When Cu substituting for Ru at the metastable form of the coincidence interface of RuAl(110) with O-terminated α-quartz SiO2(0001) (substituting for Ru 0.5 Å from the interface plane, one solute atom per 1.26 nm², matched at 10:6 surface cells, rotated by 0°, SiO2 strained by 1.1% and -1%) is calculated with DFT-r2SCAN (remark: not checked against measurements; an idealized interface, with no sites tried inside the SiO2; the partner has distorted; the clean interface may be only metastable; the host has moments that may be an artifact; the interface was relaxed in a higher electronic state), the E_seg vs. substitutional solute in bulk RuAl (E_seg < 0: segregation favored) is -0.31 eV.

We ran harmonic transition-state theory on optB88-vdW//rev-vdW-DF2 on the reaction TiF2* → TiF* + F* on Al-terminated Al3Ti(110) (remark: the same calculation in rev-vdW-DF2 missed its lab check on barriers) and found that its log₁₀ of the forward rate constant kf (s⁻¹) at 200 °C is 2.3, its log₁₀ of the forward rate constant kf (s⁻¹) at 300 °C is 4.3, its log₁₀ of the forward rate constant kf (s⁻¹) at 400 °C is 5.7 and its 300 °C reverse rate constant per site at unit coverages, log10(k/s⁻¹) is 9.7.

We ran DFT-r2SCAN on Ta_Ni at the Σ3 (112)[1-10] STGB in CsCl-type NiAl (substituting for Ni 2.4 Å from the boundary plane, one solute atom per 0.80 nm²) (remark: not checked against measurements) and found that its E_seg vs. substitutional solute in bulk NiAl (E_seg < 0: segregation favored) is -0.17 eV.

When an 8-layer stack of WSe2 in AbA BcB CaC AbA BcB CaC AbA BcB stacking (sites lettered from the bottom, anions in capitals) is calculated with optB86b-vdW (remark: not checked against measurements), the VBM relative to the vacuum level above is -5.129 eV and the conduction-band minimum (CBM) measured from the upper-surface vacuum level is -4.233 eV.

When epsilon-Ti2N (space group P4_2/mnm, no. 136) ((111) top surface, current in that plane and perpendicular to [10-1], single crystal with fully diffuse surfaces) is calculated with r²SCAN + a Boltzmann size-effect model (remark: not checked against measurements; its bulk resistivity comes from a calculation that missed its lab check), the ρ(295 K) of a square wire, w = h = 5 nm is 73.4 μΩ cm, the ρ(295 K) of a square wire, w = h = 10 nm is 52.7 μΩ cm and the ρ(295 K) of a square wire, w = h = 20 nm is 42.6 μΩ cm.

When H⁻ production by DEA to gas-phase GaH2(OH) with GaH(OH) as the neutral fragment is calculated with ωB97M-V//ωB97X-D3(BJ) (remark: not checked against measurements), the minimum energy thermochemically required for the reaction at 0 K is 2.57 eV.

We ran RPBE//r²SCAN+rVV10 on the reaction Ni* + 2 Cl* + 2 Hhfac(g) → Ni vacancy + Ni(hfac)2(g) + 2 HCl(g) at a top Ni atom (originally bonded to 5 Cl) on NiCl2(10-14) (1.44 nm² cell) (remark: r2SCAN+rVV10 missed its lab check on which materials etch; a structure isn't fully relaxed; another spin state is close in energy) and found that its energy of the overall reaction per atom removed is 0.92 eV.

We ran PBEsol on rescaled r²SCAN geometries on an unsupported (110) film with a thickness of 2.95 nm, made of RuAl (space group Pm-3m, no. 221) (14 atomic layers, with 7.9 O atoms/nm² adsorbed in an ordered layer on the top face) (remark: this method missed its lab check on elements' work functions) and found that its mean work function φ (upper and lower surfaces) is 5.29 eV.

When the gas-phase dissociation RhMe⁻ → Rh + CH3⁻ is calculated with ωB97M-V//ωB97X-D3(BJ) (remark: not checked against measurements; a ground state's spin is unsure; an atom's spin-orbit lowering may be too small), the 0 K dissociation energy is 3.19 eV.

When gaseous c-C5HF7 (name: 1,3,3,4,4,5,5-heptafluorocyclopentene) is calculated with ωB97M-V without VV10//ωB97X-D3(BJ), the electric dipole moment is 2.35 D and the mean static electronic polarizability ⟨α⟩ is 9.30 Å³.

We ran PBEsol on r²SCAN+rVV10 geometries on an unsupported 6-cation-layer ZrO2 (101) slab cleaved from the tetragonal P42/nmc phase (indexed on a 3.6 × 3.6 × 5.2 Å cell, bare, doped with 1 La for Zr and 1 interstitial H per 45 Å² cell, dopants in the second cation layer) (remark: the same calculation in r2SCAN+rVV10 missed its lab check) and found that its segregation energy relative to the film center (negative if favorable) is -0.432 eV per La.

We ran r²SCAN ΔSCF on r²SCAN+rVV10 geometries on an Al atom (bonded to 3 C, and to O and Al of the surface) of intact adsorbed AlEt3 on bare, unpassivated (0001) surface of the α polymorph of Al2O3 (coverage 0.73 per nm²) (remark: its lab check passed, but had no case like this; at best metastable, as a reacted form is lower) and found that its ΔBE(Al 2p3/2) vs. the substrate peak is -0.34 eV, its initial-state Al 2p3/2 chemical shift referenced to the substrate signal is -0.24 eV and its Al 2p3/2 final-state shift vs. the substrate line is -0.10 eV.